Computed values

Within r2SCAN+D3(BJ), Ga2TeSe4 (C2/m) is found to have a ⟨d_NN⟩ for Se of 2.409 Å and a ⟨d_NN⟩ for Te of 2.818 Å.

Within DFT-r2SCAN, triclinic In2Ba4Te3Se5 (P1) is found to have a ⟨d_NN⟩ for Se of 2.581 Å.

Bi4Se7S (Cm) was studied in HSE06+D3, where its ⟨d_NN⟩ for Se equals 2.500 Å and its ⟨d_NN⟩ for S equals 2.575 Å.

Within DFT-r2SCAN, Ag2Se2S (C2/m) is found to have a ⟨d_NN⟩ for Se of 2.303 Å.